PBE0-D3(BJ)//ωB97X-D3(BJ) gives gaseous Ta(NEt2) (name: (diethylamido)tantalum) (remark: not checked against measurements; not a one-electron transition, so may not be a spectrum's first strong band) a vertical ionization energy of 6.30 eV.
r²SCAN-D4//ωB97X-D3(BJ) predicts that gaseous MnH(CO)5 (name: pentacarbonylhydridomanganese) (remark: not checked against measurements; the double hybrid and the other functionals disagree) has a vertical ionization energy of 9.12 eV and an adiabatic ionization potential of 8.87 eV.
CCSD(T)//ωB97X-D3(BJ) gives gaseous CoF2(NH2) (name: amidodifluorocobalt) (remark: not checked against measurements) a vertical ionization energy of 10.55 eV and an electron affinity at the fixed neutral geometry of 2.50 eV.
r²SCAN-D4//ωB97X-D3(BJ) predicts that gaseous SnH2(OH) (name: dihydrido(hydroxo)tin) (remark: not checked against measurements) has a vertical ionization energy of 8.42 eV, an adiabatic ionization potential of 7.58 eV, an electron affinity at the fixed neutral geometry of 1.29 eV, an adiabatic electron affinity (AEA) of 1.99 eV and a VDE of the anion of 2.57 eV.
ωB97M-V//ωB97X-D3(BJ) predicts that gaseous MoOBr2 (name: dibromooxomolybdenum) (remark: not checked against measurements) has a vertical ionization energy of 9.41 eV, an adiabatic ionization potential of 9.14 eV, an electron affinity at the fixed neutral geometry of 2.19 eV, an adiabatic electron affinity (AEA) of 2.31 eV and a VDE of the anion of 2.37 eV.
B2GP-PLYP-D3(BJ)//ωB97X-D3(BJ) gives gaseous HNCO (name: isocyanic acid) a vertical ionization energy of 11.80 eV and an adiabatic ionization potential of 11.58 eV.
ωB97M-V//ωB97X-D3(BJ) predicts that gaseous NiPr (name: isopropylnitrene) (remark: not checked against measurements) has a vertical ionization energy of 10.21 eV, an adiabatic ionisation energy to the rearranged cation of 6.38 eV, an electron affinity at the fixed neutral geometry of 0.07 eV and a VDE of the anion of 0.29 eV.
PBE0-D3(BJ)//ωB97X-D3(BJ) predicts that gaseous Ti(NMe2)4 (name: tetrakis(dimethylamido)titanium (TDMAT)) (remark: not checked against measurements) has a vertical ionization energy of 7.12 eV, an adiabatic ionization potential of 6.64 eV, an adiabatic electron affinity (AEA) of 0.37 eV and a VDE of the anion of 0.86 eV.
r²SCAN-D4//ωB97X-D3(BJ) gives gaseous IrI4 (name: iridium tetraiodide) (remark: not checked against measurements) a vertical ionization energy of 7.90 eV and an adiabatic ionization potential of 7.79 eV.
B2GP-PLYP-D3(BJ)//ωB97X-D3(BJ) gives gaseous Sn(GeH3)Cl3 (name: trichloro(germyl)tin) (remark: not checked against measurements) a vertical ionization energy of 10.50 eV, an adiabatic ionization potential of 9.80 eV, an electron affinity at the fixed neutral geometry of 0.66 eV, an adiabatic electron affinity (AEA) of 1.85 eV and a VDE of the anion of 3.37 eV.
CCSD(T)//ωB97X-D3(BJ) gives gaseous ZrHF3 (name: trifluorohydridozirconium) (remark: not checked against measurements) a vertical ionization energy of 11.71 eV, an adiabatic ionization potential of 10.78 eV, an adiabatic electron affinity (AEA) of 0.51 eV and a VDE of the anion of 1.44 eV.
r²SCAN-D4//ωB97X-D3(BJ) predicts that gaseous Mg(NMe2)(OH) (name: (dimethylamido)(hydroxo)magnesium) (remark: not checked against measurements) has a vertical ionization energy of 7.35 eV, an adiabatic electron affinity (AEA) of 0.57 eV and a VDE of the anion of 1.14 eV.
PBE0-D3(BJ)//ωB97X-D3(BJ) gives gaseous ZrF4(py) (name: tetrafluoro(pyridine)zirconium) (remark: not checked against measurements) a vertical ionization energy of 10.55 eV, an adiabatic ionisation energy (cation relaxes to weakly associated fragments) of 9.72 eV, an electron affinity at the fixed neutral geometry of 0.49 eV, an adiabatic electron affinity (AEA) of 1.07 eV and a VDE of the anion of 1.71 eV.
r²SCAN-D4//ωB97X-D3(BJ) gives gaseous SiMe3(NCO) (name: (isocyanato)trimethylsilane) (remark: not checked against measurements) a vertical ionization energy of 9.73 eV and an adiabatic ionization potential of 9.35 eV.
r²SCAN-D4//ωB97X-D3(BJ) predicts that gaseous TiF4(CO) (name: carbonyltetrafluorotitanium) (remark: not checked against measurements) has a vertical ionization energy of 13.18 eV, an electron affinity at the fixed neutral geometry of 0.50 eV, an adiabatic electron affinity (AEA) of 1.14 eV and a VDE of the anion of 1.94 eV.
B2GP-PLYP-D3(BJ)//ωB97X-D3(BJ) predicts that gaseous Zn(nPr) (name: propylzinc) (remark: not checked against measurements) has a vertical ionization energy of 6.93 eV, an adiabatic ionization potential of 6.80 eV, an electron affinity at the fixed neutral geometry of 0.63 eV, an adiabatic electron affinity (AEA) of 0.77 eV and a VDE of the anion of 0.82 eV.